{"compound": "Zr₃Ta₂Ga₃", "space_group": "P6₃/mcm", "method": "r2SCAN meta-GGA", "rigidity modulus [GPa]": 91.4, "E [GPa]": 227, "negative ratio of transverse to axial strain": 0.24, "theoretical density [g/cc]": 9.35, "bulk modulus (K) [GPa]": 145, "universal anisotropy": 0.13}
{"compound": "Zr₆IrP₂", "space_group": "P-62m", "method": "r2SCAN meta-GGA", "rigidity modulus [GPa]": 66.4, "E [GPa]": 172, "negative ratio of transverse to axial strain": 0.30, "theoretical density [g/cc]": 7.68, "bulk modulus (K) [GPa]": 140, "universal anisotropy": 0.24}